At the transition-state theory on HSE06-D3(BJ)//r²SCAN+rVV10 level, the etch step (*NH)SiF2(CH3) + HF(g) → *NH2 + SiF3(CH3)(g) (HF breaking the last Si-N back bond) on α-cristobalite SiO$_{2}$(101) surface with 4.9 single silanols/nm² (1.63 nm² cell) (remark: r2SCAN+rVV10 missed its lab check on barriers) shows a log10 of the elementary-step rate per free surface site in s⁻¹ from the gas at p = 1 Torr and T = 25 °C of -0.7, a log10 of the elementary-step rate per free surface site in s⁻¹ from the gas at p = 1 Torr and T = 250 °C of 0.4, a log10 of the elementary-step rate per free surface site in s⁻¹ from the gas at p = 1 Torr and T = 600 °C of 1.0, a log10(k/s⁻¹) for barrier crossing from the adsorbed state at 25 °C of 1.9, a log10(k/s⁻¹) for barrier crossing from the adsorbed state at 250 °C of 6.2 and a log10(k/s⁻¹) for barrier crossing from the adsorbed state at 600 °C of 8.5.